Computed values

- ZrCl4 adsorbed on amorphous HfO2 with 6.7 F per nm², molecular adsorption, coverage 0.84 nm⁻²: r2SCAN+rVV10 (remark: not checked against measurements; one small patch, and a learned potential made the glass; the surface is metastable, as it has a lower form; a bond of the surface opens) E_ads (negative for stable adsorption) -2.28 eV
- a-Si3N4 with an areal density of 4.3 per nm² for NH2 and 4.3 per nm² for NH, reaction [CHO2]* + Ru(tmm)(CO)3 → [CHO2]Ru(tmm)(CO)2* + CO (Ru(tmm)(CO)3 = tricarbonyl(trimethylenemethane)ruthenium) at a full inhibitor layer of HCOOH (bound by HCOOH + NH2* → CHO2* + NH3; 4.3 per nm²), less one molecule per cell,, cell footprint 1.16 nm², gas pressure set to 10 Pa: transition-state theory on optB88-vdW//r2SCAN+rVV10 (remark: not checked against measurements; its edge-sharing tetrahedra may be unusually reactive; one patch of a glass that a learned potential made; the slab has a lower form; with estimated vibrations) log₁₀ of the net reaction rate per surface site (s⁻¹) at 150 °C, side reactions ignored -10.2, log₁₀ of the net reaction rate per surface site (s⁻¹) at 250 °C, side reactions ignored -8.3, log₁₀ of the net reaction rate per surface site (s⁻¹) at 350 °C, side reactions ignored -7.0
- hexagonal Ni4LaB in P6/mmm, at the r2SCAN equilibrium geometry: HSE06 a-axis ρ₀λ figure of merit in the constant-mean-free-path approximation 37.2 ×10⁻¹⁶ Ω m², ρλ along the c axis at constant λ 8.97 ×10⁻¹⁶ Ω m², resistivity × mean free path (constant MFP, based on direction-averaged conductivity) 18.2 ×10⁻¹⁶ Ω m²
- shorted W(110)/t-HfO2(100) (P42/nmc)/W(110) capacitor, 8 cation planes thick, clamped to the polar phase's lattice, pseudocubic indices, fourfold axis in the plane along the polar phase's long axis, bcc W strained to fit the film, abrupt single-domain model: HSE06 band edges on the r2SCAN+rVV10 line-up (remark: this method missed its lab check) n-type Schottky barrier height ΦBn (mean of the two interfaces) 1.79 eV, average p-type Schottky barrier height of the two interfaces 4.42 eV
- SiHCl2 on Si-terminated tetragonal MoSi2(112) with 16.9 preadsorbed Si atoms/nm², slab area 1.24 × 10⁻¹⁴ cm² per cell: optB88-vdW//rev-vdW-DF2 (remark: the same calculation in rev-vdW-DF2 missed its lab check on clean surfaces; the surface itself rearranges; the layer rearranges into a lower form than its reference; the layer has a lower arrangement that the search missed) energy of formation from HCl(g), SiH4(g) and H2(g) -2.71 eV
- gaseous TiCl(NH2)2⁻, triplet, anion of: diamidochlorotitanium: ωB97M-V//ωB97X-D3(BJ) (remark: the singlet is spin-contaminated, so the true gap may differ much; a ground state's spin is unsure) relative electronic energy of the singlet (triplet = 0) 0.13 eV
- amorphous InGaZnO4, random O atom, defects: none: r2SCAN with half a core hole (remark: such values missed their lab check; a learned potential made the glass) intensity-weighted mean energy of O K-edge absorption in the 528–548 eV range, averaged over the 6 sites where the absorber bonds to 2 In, 1 Ga and 1 Zn, with spectra broadened by 1 eV and calibrated to the measured peak of ZnO 538.82 eV, O K-edge XAS centroid (528–548 eV, 1 eV broadening, calibrated to the measured ZnO peak), averaged over the 3 sites bonded to 2 In and 2 Zn 538.68 eV, O K-edge XAS centroid (528–548 eV, 1 eV broadening, calibrated to the measured ZnO peak), averaged over the 3 sites bonded to 3 In and 1 Ga 538.87 eV, O K-edge XAS centroid (528–548 eV, 1 eV broadening, calibrated to the measured ZnO peak), averaged over the 5 sites bonded to 3 In and 1 Zn 538.55 eV, O K-edge XAS centroid (528–548 eV, 1 eV broadening, calibrated to the measured ZnO peak), averaged over the 5 sites bonded to 1 In and 2 Ga 539.00 eV, intensity-weighted mean energy of O K-edge absorption in the 528–548 eV range, averaged over the 3 sites where the absorber bonds to 1 In, 2 Ga and 1 Zn, with spectra broadened by 1 eV and calibrated to the measured peak of ZnO 538.93 eV
- La3Pd4Zn4 in Immm, r2SCAN structure, axes a < b < c: r2SCAN + SOC + Boltzmann transport with a constant mean free path (remark: the same calculation in r2SCAN missed its lab check) normal Hall coefficient at 295 K (low field along a, negative for n-type conduction) -3.42 ×10⁻¹⁰ m³/C, ordinary RH (B ∥ b, B → 0, 295 K) 0.218 ×10⁻¹⁰ m³/C, RH (ordinary, B → 0, B ∥ c, T = 295 K, negative if electron-like) -1.71 ×10⁻¹⁰ m³/C, ordinary Hall coefficient R0 in the weak-field limit at 295 K, averaged over directions (negative for electron-like carriers) -1.64 ×10⁻¹⁰ m³/C
- a free-standing (001) film of 4 cation layers cut from tetragonal (P42/nmc) ZrO2, indexed on a 3.6 × 3.6 × 5.2 Å cell, with 2 H2O taken up on each face per 26 Å² cell: r2SCAN+rVV10 (remark: not checked against measurements; the film left that phase as it relaxed, and what it became depends on the search) effective coordination number (ECN) in cation layer 1 from the surface, top and bottom averaged 7.8, effective coordination number (ECN) in cation layer 2 from the surface, top and bottom averaged 6.7
- surface reaction Mo(CH2CHCH2)(CO)2_ads → Mo(CH2CHCH2)(CO)_ads + CO_ads over Mo(321): RPBE//rev-vdW-DF2 (remark: this method puts whole depositions too far uphill) energy change of the surface reaction, each species adsorbed on its own -0.06 eV
- gas-phase dissociative electron attachment e⁻ + MoO2MeCl → MoO2Me + Cl⁻: r2SCAN-D4//ωB97X-D3(BJ) (remark: not checked against measurements) thermochemical onset at 0 K 1.07 eV
- COH(a) → CO(a) + H(a) on the (110) face of CsCl-prototype RuSi terminated by both Ru and Si: harmonic transition-state theory on optB88-vdW//rev-vdW-DF2 (remark: the same calculation in rev-vdW-DF2 missed its lab check on barriers) log10 k_fwd (s⁻¹) at 200 °C 6.8, log10 k_fwd (s⁻¹) at 300 °C 7.9, log10 k_fwd (s⁻¹) at 400 °C 8.7, lg(k_rev/s⁻¹) at 300 °C, site-normalised, unit coverages -5.4
- cubic AlPt in P2_13, freestanding 1.72-nm-thick (110)-oriented thin film, atomic layers: 30, termination: Al on both faces, as-cut spacing to next Al/Pt layer: 0.65 Å: PBEsol on rescaled r2SCAN geometries (remark: this method missed its lab check on elements' work functions) Φ 4.68 eV
- otherwise clean GaN(10-10), reaction C2H5* → H* + C2H4(g) (β-hydride elimination; the group's β H atom goes to a surface Ga atom that is two bonds from its site) at two bonded surface atoms (Ga-C2H5 and N-H), 1.32 nm² cell: transition-state theory on RPBE//r2SCAN+rVV10 (remark: not checked against measurements; the products lie above the transition state) common logarithm of the reaction rate constant over the barrier (s⁻¹) at T = 700 °C 5.6, common logarithm of the reaction rate constant over the barrier (s⁻¹) at T = 900 °C 6.9, common logarithm of the reaction rate constant over the barrier (s⁻¹) at T = 1100 °C 7.9
- gadolinium-doped wurtzite AlN (16.7% of cation sites), (0001) growth plane, +1% biaxial strain, one quasi-random Al40Gd8N48 simulation cell, free of domain walls: r2SCAN (remark: not checked against measurements) C11 300 GPa, C12 123 GPa, C13 110 GPa, C33 285 GPa, C44 97 GPa
- a-In-Zn-O (cation ratio In:Zn = 1:1), O atom (bonded to 1 In and 2 Zn at 1.87 to 2.00 Å), no defects, quench #1: r2SCAN (remark: such values missed their lab check; a learned potential made the glass) ¹⁷O quadrupolar coupling constant C_Q 4.29 MHz, ηQ 0.54
- β-Ga2O3, interstitial Ag (Ag_i) diffusion, path: the lowest for long-range travel along one line, charge +1: r2SCAN (remark: not checked against measurements) diffusion barrier 0.10 eV, pressure derivative of the migration barrier, dE_m/dP -0.3 Å3, rate of change of the diffusion barrier with equibiaxial tensile strain in the (001) plane -14 meV/%, strain derivative of the migration barrier for uniaxial stress along [100] (tensile strain positive) -7 meV/%
- bare (110) face of tungsten, reaction HfCl4 → HfCl3* + Cl* at a full inhibitor layer of (dimethylamino)dimethyl(octyl)silane (bound by SiMe2(nOct)(NMe2) → SiC11H26N* + CH3*; 1.3 per nm²), less one molecule per cell,, cell footprint 1.48 nm², gas pressure set to 10 Pa: transition-state theory on optB88-vdW//r2SCAN+rVV10 (remark: not checked against measurements; the product can fall back, so it assumes a further step that takes 1 s; with estimated vibrations) log₁₀ of the net reaction rate per surface site (s⁻¹) at 150 °C, side reactions ignored 3.0, log₁₀ of the net reaction rate per surface site (s⁻¹) at 250 °C, side reactions ignored 2.5, log₁₀ of the net reaction rate per surface site (s⁻¹) at 350 °C, side reactions ignored 2.2
- rutile TiO2 supercell (16 formula units) containing 1 oxygen vacancy and 2 Al substituting for Ti, lowest arrangement found, (110) film strained 50% of the way to the lattice of MoO2, space group Cm, the ideal rutile cell's axes a ≤ b, single domain at 0 K and fixed strain: PBEsol (remark: the same calculation in r2SCAN+rVV10 missed its lab check; the rutile cell can't hold a distortion that may lower it; for one orientation of the dopants; the cell is polar, so this may be a frozen ferroelectric's response; undoped rutile TiO2 comes out much too soft) large-signal out-of-plane permittivity over ±1 MV/cm 69.2, induced out-of-plane polarisation at a field of 1 MV/cm, in the stiffer sense 6.03 μC/cm2, capacitive energy density at 1 MV/cm (E ⊥ film plane, stiffer bias direction) 2.91 J/cm³
- pristine InP(110) after adsorption of 2.0 HF/nm², periodic surface cell, 1.47 nm² in area: HSE06//r2SCAN+rVV10 (remark: a rebuilt layer, which a real surface needn't reach; r2SCAN+rVV10 missed its lab check on level shifts) vacuum level shift relative to the unmodified surface, referenced to the electrostatic potential deep in the slab -0.15 eV
- the reaction Ni(CO)4(g) + 2 SiH4(g) → NiSi2(s) + 4 CO(g) + 4 H2(g): r2SCAN+rVV10//rev-vdW-DF2 (remark: this method missed its lab check, putting depositions too far uphill) electronic contribution to the reaction energy 1.53 eV, free energy of reaction, ΔGr, at 200 °C and a partial pressure of 1 bar for each gas -1.66 eV, free energy of reaction, ΔGr, at 300 °C and a partial pressure of 1 bar for each gas -2.26 eV, free energy of reaction, ΔGr, at 400 °C and a partial pressure of 1 bar for each gas -2.87 eV
- NH2-functionalized α-cristobalite SiO2(101) (4.9 groups nm⁻²), reaction NH2* + aniline → NHPh* + NH3, 1.63 nm² of surface per supercell: rev-vdW-DF2//r2SCAN+rVV10 (remark: not checked against measurements; the slab has a lower form; the surface is metastable, as it has a lower form) reaction energy from the separated reactants to the adsorbed products -0.60 eV, reaction energy from the separated reactants to the separated products -0.20 eV, desorption energy E_des of the gas-phase product 0.40 eV
- gas-phase reaction InMe2Br → InMe2 + Br: r2SCAN-D4//PBE0-D3(BJ) (remark: not checked against measurements) enthalpy of bond dissociation at 298 K 367.4 kJ mol⁻¹
- a-Al2O3 with an OH site density of 7.2 sites/nm², reaction C6H15OSi* + H* → C6H16OSi at a full inhibitor layer of butyl(dimethylamino)dimethylsilane (bound by SiMe2(nBu)(NMe2) + H* → SiC6H15* + C2H7N; 2.7 per nm²), 1.11 nm² of surface per supercell: HSE06-D3(BJ)//r2SCAN+rVV10 (remark: r2SCAN+rVV10 missed its lab check on layers' densities and losses; one patch of a glass that a learned potential made; the slab has a lower form) activation energy Ea 0.47 eV, reaction energy to the adsorbed products 0.33 eV, reaction energy to the separated products 1.66 eV, desorption energy E_des of the gas-phase product 1.33 eV
- bare CoSi2(111), ending in a Si-Co-Si trilayer, surface Si atom (bonded to 3 Co and 3 Si, and to Br of the adsorbate; 0.1 Å below the adsorbate-free surface's top heavy atom) beside adsorbed atomic Br, coverage 0.91 per nm²: r2SCAN ΔSCF on r2SCAN+rVV10 geometries (remark: its lab check passed, but had no case like this) silicon 2p3/2 electron binding energy below the Fermi level after calibration against a single experimental peak 99.40 eV, Si 2p3/2 chemical shift referenced to the substrate's own Si 2p3/2 line 0.01 eV, Si 2p3/2 core-level shift excluding final-state screening, relative to the same line of the substrate 0.16 eV, screening component of the substrate-referenced silicon 2p3/2 binding-energy shift -0.15 eV
- gaseous SbOF⁺, doublet, cation of: fluorooxoantimony: ωB97X-D3(BJ) ZPVE 0.102 eV
- the reaction NCCN* → 2 CN* on Ir(111): harmonic transition-state theory on RPBE//rev-vdW-DF2 log10 k_fwd (s⁻¹) at 200 °C 2.3, log10 k_fwd (s⁻¹) at 300 °C 4.1, log10 k_fwd (s⁻¹) at 400 °C 5.4, lg(k_rev/s⁻¹) at 300 °C, site-normalised, unit coverages 0.2
- dissociation of RuOI⁻ into RuO and I⁻ in the gas phase: ωB97M-V//ωB97X-D3(BJ) (remark: not checked against measurements) dissociation energy at 0 K 2.19 eV
- AlBr3 in P21/c: RPBE//rev-vdW-DF2 (remark: not checked against measurements) Gibbs free energy of formation at 200 °C from solid Al and Br2 gas at 1 bar (harmonic approximation) -0.829 eV/atom, Gibbs free energy of formation at 300 °C from solid Al and Br2 gas at 1 bar (harmonic approximation) -0.775 eV/atom, Gibbs free energy of formation at 400 °C from solid Al and Br2 gas at 1 bar (harmonic approximation) -0.722 eV/atom
- amorphous In2O3, O atom (bonded to 3 In at 2.07 to 2.17 Å), no defects, quench #4: r2SCAN with semicore states (remark: such values missed their lab check; a learned potential made the glass) ¹⁷O quadrupolar coupling constant C_Q 4.25 MHz
- gas-phase reaction cyclo[C(CH3)CH2CH2CH2CH] → cyclo[C(CH3)CHCH2CH2CH] + H: rev-vdW-DF2//PBE0-D3(BJ) (remark: not checked against measurements) reaction enthalpy ΔrH at T = 298 K 345.2 kJ mol⁻¹
- an isolated pair of neutral Ar and Tc atoms, lowest electronic state found, relative to the separate atoms: scalar-relativistic ωB97M-V (remark: not checked against measurements) potential energy of interaction with the atoms 0.6 Å apart 810.5 eV, potential energy of interaction with the atoms 0.7 Å apart 495.3 eV, potential energy of interaction with the atoms 0.8 Å apart 306.6 eV, potential energy of interaction with the atoms 0.9 Å apart 188.1 eV, potential energy of interaction with the atoms 1 Å apart 118.9 eV, potential energy of interaction with the atoms 1.1 Å apart 77.50 eV